ωB97M-V//ωB97X-D3(BJ) run on process PtF6(g) + e⁻ → PtF5(g) + F⁺(g) + 2e⁻ (remark: not checked against measurements) finished: thermochemical threshold energy at 0 K = 19.34 eV
r2SCAN-D4//ωB97X-D3(BJ) run on ionizing electron–Si(OH)4 collision producing Si(OH)3 + OH⁺ + 2e in the gas phase (remark: not checked against measurements) finished: thermochemical threshold energy at 0 K = 18.60 eV
ωB97M-V//ωB97X-D3(BJ) run on the gas-phase dissociative ionization e⁻ + CoCl2(NMe3) → CoCl(NMe3)⁺ + Cl + 2 e⁻ (remark: not checked against measurements) finished: thermochemical threshold energy at 0 K = 10.79 eV
r2SCAN-D4//ωB97X-D3(BJ) run on process HfFCl3(g) + e⁻ → HfCl3(g) + F⁺(g) + 2e⁻ (remark: not checked against measurements) finished: thermochemical threshold energy at 0 K = 24.39 eV
r2SCAN-D4//ωB97X-D3(BJ) run on reaction RuO(OH)2(g) + e⁻ → RuO(OH)⁺(g) + OH⁻(g) + e⁻ (remark: not checked against measurements; a ground state's spin is unsure) finished: thermochemical threshold energy at 0 K = 10.63 eV
CCSD(T)//ωB97X-D3(BJ) run on O-loss channel forming OsO2F⁻ in DEA to gaseous OsO3F (remark: not checked against measurements; a large triples correction) finished: thermochemical threshold energy at 0 K = 1.18 eV
B2GP-PLYP-D3(BJ)//ωB97X-D3(BJ) run on gas-phase dissociative ionization e⁻ + Si(nPr)F2 → SiF2⁺ + nPr + 2 e⁻ (remark: not checked against measurements) finished: thermochemical threshold energy at 0 K = 12.28 eV
ωB97M-V//ωB97X-D3(BJ) run on gas-phase DEA pathway of ZnF(NH2) with ZnF⁻ as the ionic fragment and NH2 as the neutral fragment (remark: not checked against measurements) finished: thermochemical threshold energy at 0 K = 1.56 eV
PBE0-D3(BJ)//ωB97X-D3(BJ) run on the gas-phase dissociative ionization e⁻ + Rh(EtCp)(C2H4) → Rh(C2H4) + EtCp⁺ + 2 e⁻ (remark: not checked against measurements; a ground state's spin is unsure) finished: thermochemical threshold energy at 0 K = 10.97 eV
CCSD(T)//ωB97X-D3(BJ) run on process AgO(g) + e⁻ → Ag⁺(g) + O(g) + 2e⁻ (remark: not checked against measurements) finished: thermochemical threshold energy at 0 K = 9.48 eV
ωB97M-V//ωB97X-D3(BJ) run on the gas-phase ion-pair formation e⁻ + n-C5H12 → nBu⁺ (rearranged) + CH3⁻ + e⁻, parent molecule: pentane (remark: not checked against measurements) finished: thermochemical threshold energy at 0 K = 10.68 eV
CCSD(T)//ωB97X-D3(BJ) run on gas-phase dissociative electron attachment e⁻ + nOctSH → CH3CH2CH2CH2CH2CH2CH2CH2S⁻ + H, parent molecule: 1-octanethiol (remark: not checked against measurements) finished: thermochemical threshold energy at 0 K = 1.67 eV
r2SCAN-D4//ωB97X-D3(BJ) run on F-loss channel forming Ir(CO)3⁻ in DEA to gaseous IrF(CO)3 (remark: not checked against measurements) finished: thermochemical threshold energy at 0 K = 1.95 eV
r2SCAN-D4//ωB97X-D3(BJ) run on reaction GeH2(OH)(g) + e⁻ → GeH2(g) + OH⁻(g) (remark: not checked against measurements) finished: thermochemical threshold energy at 0 K = 1.68 eV
B2GP-PLYP-D3(BJ)//ωB97X-D3(BJ) run on gas-phase dissociative ionization e⁻ + Zn(CH2tBu)Cl → ZnCl⁺ + CH2tBu + 2 e⁻ (remark: not checked against measurements) finished: thermochemical threshold energy at 0 K = 11.99 eV
r2SCAN-D4//ωB97X-D3(BJ) run on gas-phase electron-impact dissociative ionization e + TaOF3 → TaF3⁺ + O + 2e (remark: not checked against measurements) finished: thermochemical threshold energy at 0 K = 16.22 eV
r2SCAN-D4//ωB97X-D3(BJ) run on gas-phase ion-pair formation e⁻ + nPr → CH3CH2CH⁺ (rearranged) + H⁻ + e⁻, parent molecule: propyl radical (remark: not checked against measurements) finished: thermochemical threshold energy at 0 K = 10.21 eV
B2GP-PLYP-D3(BJ)//ωB97X-D3(BJ) run on gas-phase dissociative ionization e⁻ + AlHMeCl → AlHMe + Cl⁺ + 2 e⁻ (remark: not checked against measurements) finished: thermochemical threshold energy at 0 K = 18.05 eV
r2SCAN-D4//ωB97X-D3(BJ) run on ion-pair production in the gas phase (e + VCl3(NCO) → VCl2(NCO)⁺ + Cl⁻ + e) (remark: not checked against measurements) finished: thermochemical threshold energy at 0 K = 8.51 eV
r2SCAN-D4//ωB97X-D3(BJ) run on the gas-phase dissociative electron attachment e⁻ + Sn(SiMe3)Cl3 → Sn(SiMe3)Cl2⁻ + Cl (remark: not checked against measurements) finished: thermochemical threshold energy at 0 K = 1.01 eV
PBE0-D3(BJ)//ωB97X-D3(BJ) run on electron-impact cracking of Co(SiCl3)(CO)4 gas to Co(SiCl3)(CO)3⁺ + CO + 2e⁻ (remark: not checked against measurements; the double hybrid and the other functionals disagree) finished: thermochemical threshold energy at 0 K = 9.09 eV
CCSD(T)//ωB97X-D3(BJ) run on WCl3 + Br⁻ channel of DEA to gaseous WCl3Br (remark: not checked against measurements) finished: thermochemical threshold energy at 0 K = -0.13 eV
B2GP-PLYP-D3(BJ)//ωB97X-D3(BJ) run on gas-phase dissociative ionization e⁻ + B(NHMe)3 → B(NHMe)2 + NHMe⁺ (rearranged) + 2 e⁻ (remark: not checked against measurements) finished: thermochemical threshold energy at 0 K = 10.96 eV
ωB97M-V//ωB97X-D3(BJ) run on gas-phase dissociative ionization e⁻ + BCl2(OSiMe3) → BCl(OSiMe3) + Cl⁺ + 2 e⁻ (remark: not checked against measurements) finished: thermochemical threshold energy at 0 K = 18.23 eV